Task: estimate the DD-PBE0 on HSE06 geometries result for Os at an interstitial site in silicon (charge -1, spin 1/2, about D2d symmetry, nucleus: Si with 4 Si at 2.30 to 2.35 Å, 4.77 Å from the atom with the most spin, mean of 4 alike).
Answer: ∫(ρ↑ − ρ↓) dV over the atom's Voronoi cell 0.004 electrons